compound  symmetry  system  functional  remark  result  measured
AlIn4N2Sb3  Cm  Te-on-Sb substitution (next to 4 In), sublattice concentration 1/9  r2SCAN meta-GGA  -  density of states within about 0.4 eV of the Fermi level 0.212 states/eV per atom  -
Co3SSeSi2  R3m  neutral Si antisite on the S site, calculated in a cell of 28 atoms  DFT (PBEsol)  -  density of states within about 0.4 eV of the Fermi level 0.521 states/eV per atom  -
VW2NbS8  Pmm2  -  PBE+D3(BJ)  -  density of states within about 0.4 eV of the Fermi level 0.334 states/eV per atom; spin polarisation near the Fermi level -10.95 %; largest spin moment on one atom 0.566 μB  -
NbO4V  P21/c  -  DFT (PBEsol)  -  density of states within about 0.4 eV of the Fermi level 0.443 states/eV per atom; spin polarisation near the Fermi level 70.21 %; largest spin moment on one atom 1.296 μB  -
Pt2Se6Sn  P-3m1  neutral O interstitial, calculated in a cell of 36 atoms  rev-vdW-DF2  -  density of states within about 0.4 eV of the Fermi level 0.212 states/eV per atom  -
N2VW  Pmm2  Ti-on-vanadium substitution, sublattice concentration 1/8  DFT (PBEsol)  -  density of states within about 0.4 eV of the Fermi level 0.408 states/eV per atom  -
ordered Hf0.25Ti0.75N  C2/m  -  r2SCAN meta-GGA  -  density of states within about 0.4 eV of the Fermi level 0.396 states/eV per atom  -
A15 SnZr3  Pm-3n  Ge-on-Sn substitution, doped with 25% germanium  DFT (PBEsol)  -  density of states within about 0.4 eV of the Fermi level 1.204 states/eV per atom  -
MoSe3TaTe  P3m1  -  vdW-DF2  -  density of states within about 0.4 eV of the Fermi level 0.416 states/eV per atom  -
NbS2SeTeW  -  ultrathin sheet  DFT (PBE)  doubtful  density of states within about 0.4 eV of the Fermi level 0.497 states/eV per atom  -
bcc Rb  -  -  DFT (PBEsol)  -  density of states within about 0.4 eV of the Fermi level 0.895 states/eV per atom; Drude plasma energy (mean over directions) 3.821 eV; resistivity times mean free path, ρλ (mean over directions) 24.60 10⁻¹⁶ Ω m²  plasma energy = 3.65 eV (from optical plasma edge, core polarisation neglected)
ScTiAl2O6  R3  -  DFT (PBEsol)  doubtful  density of states within about 0.4 eV of the Fermi level 0.349 states/eV per atom; spin polarisation near the Fermi level 96.38 %  -
Si4CGe3  Amm2  neutral Ge-on-Si antisite (next to 4 Ge), 32-atom cell  DFT (PBEsol)  -  density of states within about 0.4 eV of the Fermi level 0.160 states/eV per atom  -
Sn2GeSi  Pmm2  Sb substituting for Ge, 12.5% Sb  PBE+D3(BJ)  -  density of states within about 0.4 eV of the Fermi level 0.134 states/eV per atom  -
PdNb2Se6  -  sheet  DFT (PBEsol)  -  density of states within about 0.4 eV of the Fermi level 0.224 states/eV per atom  -
B2 CoAl  Pm-3m  -  DFT (PBEsol)  -  density of states within about 0.4 eV of the Fermi level 0.423 states/eV per atom; shear modulus (Hill average) 124.2 GPa; Young's modulus (Hill average) 307.0 GPa; elastic constant C11 316.2 GPa; elastic constant C12 133.1 GPa; elastic constant C44 152.3 GPa  Young's modulus = 300 GPa (B2, 250 K)
MgCu2-type V2Zr  -  Ru-on-vanadium substitution, sublattice concentration 1/16  DFT-LDA  doubtful  density of states within about 0.4 eV of the Fermi level 1.495 states/eV per atom  -
TaZrS4  P2/m  -  r2SCAN meta-GGA  -  density of states within about 0.4 eV of the Fermi level 0.364 states/eV per atom  -
S4SnTi  C2/m  Ga-on-Ti substitution, doped with 25% gallium  DFT (PBEsol)  doubtful  density of states within about 0.4 eV of the Fermi level 0.301 states/eV per atom  -
Ge2Rh2Y  I4/mmm  -  r2SCAN+SOC  -  density of states within about 0.4 eV of the Fermi level 0.458 states/eV per atom  -
TaWS3Te  P3m1  neutral W interstitial, 24-atom cell  optB88-vdW  -  density of states within about 0.4 eV of the Fermi level 0.383 states/eV per atom  -
ordered Si0.875Ge0.125  R3  -  DFT (PBE)  -  density of states within about 0.4 eV of the Fermi level 0.119 states/eV per atom  -
Al2NbRu4Ti  R-3m  Ta-on-Nb substitution, sublattice concentration 1/4  DFT (PBE)  -  density of states within about 0.4 eV of the Fermi level 0.472 states/eV per atom  -
HfZrN2  P-6m2  neutral Hf vacancy, 36-atom cell  DFT-LDA  -  density of states within about 0.4 eV of the Fermi level 0.264 states/eV per atom  -